DFT results

[rev-vdW-DF2] Sc(MeCp)3 adsorbed on Al/Sc-terminated Al3Sc(111) precovered with 3.4 C2H5 per nm², 2.03 nm² cell (remark: the surface itself rearranges; the layer rearranges into a higher form than its reference, and a lower one may exist): closest C(ads)–Sc(surf) contact = 2.52 Å, length of the longest Sc-C bond within the adsorbed species = 2.55 Å, longest C-C bond length in the adsorbate = 1.50 Å
[rev-vdW-DF2] SiBr2CH3–ScSi(010) adsorption system (scandium/silicon surface termination, Miller indices in the c < a < b setting) (remark: some starts fell apart, so it may be short-lived): closest C(ads)–Sc(surf) contact = 2.63 Å, closest H(ads)–Sc(surf) contact = 2.29 Å, closest Si(ads)–Sc(surf) contact = 2.70 Å, closest Br(ads)–Sc(surf) contact = 2.87 Å, length of the longest C-H bond within the adsorbed species = 1.11 Å, C-Si bond length of the adsorbed species = 1.94 Å